Computed values

| compound | space group | case | method | remark | substitution energy E_sub [eV] |
|---|---|---|---|---|---|
| silver thioarsenate | P-43m | germanium at the arsenic position (Ge(As)), 1 of 4 replaced | DFT-PBE | - | -0.93 |
| ZrHf3O8 | P2/m | Cl substituting for O (site 3 of 4), 1 in 16 | SevenNet-l3i5 (machine-learned potential) | - | 3.91 |
| ordered SnS1.5Se0.5 | P3m1 | vanadium at the tin position (site 4 of 4), 1 of 12 replaced | DFT (LDA) | doubtful: it includes the strain energy of another functional's geometry | -1.04 |
| ordered Sn0.375Si0.125Ge0.5 | P-43m | antimony at the tin position (Sb(Sn)), 1 of 12 replaced | PET-OMat-S (machine-learned potential) | - | 0.29 |